Simulation summary

Within r²SCAN, tetragonal ZrFe4Ge2 (P42/mnm) is found to have an electronic DOS in a window of about ±0.4 eV centered on the Fermi energy of 0.663 states/eV per atom, a spin polarisation in the vicinity of the Fermi level of -32.12 % and a maximum local spin moment of 2.669 μ_B.

Within GGA-PBEsol, a molybdenum substitutional on zirconium in tetragonal Zr2MnIr2NiAl2 (P-4m2) (1 of 8 replaced) is found to have an electronic DOS in a window of about ±0.4 eV centered on the Fermi energy of 0.497 states/eV per atom.

A neutral vacant lanthanum site (site 4 of 5) in tetragonal La12Y3In (P4/mmm) (calculated in a cell of 32 atoms) was studied in mBEEF, where its electronic DOS in a window of about ±0.4 eV centered on the Fermi energy equals 1.441 states/eV per atom.

orthorhombic Zr3AlC (Cmcm) was studied in BEEF-vdW, where its electronic DOS in a window of about ±0.4 eV centered on the Fermi energy equals 0.715 states/eV per atom.

An iodine substitutional on tellurium (site 1 of 2) in rhombohedral Sc8SiAs3Te4 (R-3m) (1 of 8 replaced) was studied in SG4, where its electronic DOS in a window of about ±0.4 eV centered on the Fermi energy equals 0.439 states/eV per atom.

hexagonal AuCu3 (P63/mmc) was studied in GGA-PBEsol, where its electronic DOS in a window of about ±0.4 eV centered on the Fermi energy equals 0.326 states/eV per atom.

Within HSE, trigonal La3RhAl3Ge2 (P31m) is found to have an electronic DOS in a window of about ±0.4 eV centered on the Fermi energy of 0.281 states/eV per atom.

Ta substituting for Hf (next to 6 Te) in Hf2ZrSeTe5 (P3m1) (1 in 8) was studied in HISS, where its electronic DOS in a window of about ±0.4 eV centered on the Fermi energy equals 0.182 states/eV per atom.

Within HSE, a neutral carbon interstitial in trigonal Ti2C (dititanium carbide) (P-3m1) (calculated in a cell of 27 atoms) is found to have an electronic DOS in a window of about ±0.4 eV centered on the Fermi energy of 0.439 states/eV per atom.

Sc8CN3S3 (R-3m) was studied in mBEEF, where its electronic DOS in a window of about ±0.4 eV centered on the Fermi energy equals 0.333 states/eV per atom.

Within mBEEF, La6Pd9Au3Si2Sb10 (P2) (far pair) is found to have an electronic DOS in a window of about ±0.4 eV centered on the Fermi energy of 0.357 states/eV per atom.

tetragonal TaRhAl2 (P4/mmm) was studied in LDA, where its electronic DOS in a window of about ±0.4 eV centered on the Fermi energy equals 0.342 states/eV per atom.